Calculated properties

We ran PBEsol on Mo2Co3Cu [P-6m2] (remark: doubtful) and found that its minimum optical phonon frequency ω_min at the Γ point (imaginary modes negative) is 72.25 cm^-1. When Nb2TaV3 [R-3m, No. 166] is calculated with HSE06, the DOS within ~0.4 eV of EF is 0.960 states/eV per atom, the maximum zone-centre phonon frequency ω_max of the modelled cell is 326.3 cm^-1 and the formation energy referenced to the Fd-3m phases of NbV2 and NbTa2 is 10.59 meV per atom. When ordered Mg0.5Zn0.5O [Pmn2_1, No. 31] ((001) plane strained biaxially by -0.8%) is calculated with r²SCAN, the V/N is 12 Å^3/atom. We ran BEEF-vdW on Fe3PbSi2 [P-6m2, No. 187] and found that its DOS within ~0.2 eV of EF is 0.890 states/eV per atom, its spin polarisation near the Fermi level is -25.33 % and its maximum spin magnetic moment on a single atom is 1.665 Bohr magnetons. We ran PBEsol on AuAlSe2 [P2/c, No. 13] and found that its B0 is 64 GPa. We ran PBEsol on Cu4TiTe4 [I-42m] and found that its conduction-band effective mass is 0.80 m₀. When NaCl ((110) plane strained biaxially by +1.6%) is calculated with rSCAN, the strain energy per atom is 0.787 meV per atom and the half-trace of the in-plane stress tensor (compression negative) is 0.623 GPa. When HfCrN [P4/nmm, No. 129] is calculated with HSE06, the DOS within ~0.2 eV of EF is 0.330 states/eV per atom. When Mg4PdTl [I422, No. 97] is calculated with PBEsol, the formation energy is -0.2 eV/atom. We ran r²SCAN+SOC on WMo5N3 [P3m1, No. 156] and found that its DOS within ~0.2 eV of EF is 0.523 states/eV per atom. When In2Al2Sb3As [R3m] is calculated with PBEsol+SOC (remark: without LO-TO splitting), the highest optical phonon frequency at Γ is 345 cm^-1. When Cu4AgAl5 [P4/mmm, No. 123] is calculated with PET-OMat-S (machine-learned potential) (remark: without LO-TO splitting), the highest optical phonon frequency at Γ is 265 cm^-1. When Ba0.5Sr0.5Nb2O6 (alloy, P4bm) is measured, the band gap is 3.4 eV (indirect, with tail to 2.6 eV, photoelectrolysis quantum efficiency). When BaSrNb4O12 [P2/m] is calculated with r²SCAN, the calculated band gap Eg is 3.1 eV. We ran r²SCAN+SOC on Hf3Pd [P4/mmm] and found that its DOS within ~0.4 eV of EF is 0.939 states/eV per atom. We ran r²SCAN on HfCuNi [I4mm, No. 107] and found that its V/N is 14 Å^3/atom. When ScInS2 [P6_3/mmc, No. 194] ((0001) plane strained biaxially by -1.5%) is calculated with PET-OMAD-S (machine-learned potential), the V/N is 21 Å^3/atom.